PBEsol ΔSCF on r2SCAN+rVV10 geometries gives an N atom (in C10H26MoN3O; bonded to C and Mo) of the adsorbed product of the step O-Mo(NtBu)2(NMe2)* + H2O → O-Mo(NtBu)(NHtBu)(NMe2)(OH)* (earlier: Mo(NtBu)2(NMe2)2 binds at O-H and loses NMe2 as HNMe2) on silanol-terminated SiO2 (α-cristobalite, (101) face) with 4.9 single ≡Si–OH sites per nm² (coverage 0.61 × 10¹⁴ cm⁻²) (remark: not checked against measurements; the product may have lower forms) a core-level N 1s binding-energy shift (relative to N bonded to C and Mo in gaseous Mo(NtBu)2(NMe2)2) of 1.59 eV.